Simulation summary

Formula  Symmetry  System  Method  Result
Ta2PdS6  C2/m  substitutional antimony impurity at the sulfur site (Sb_S) (site 1 of 3), 1-in-18 replacement  LDA  near-Fermi-level density of states (DOS, window half-width ≈ 0.4 eV) 0.266 states/eV per atom
ordered InSe0.5S0.5  P-3m1  -  HSE06@PBE  calculated min. direct gap 1.233 eV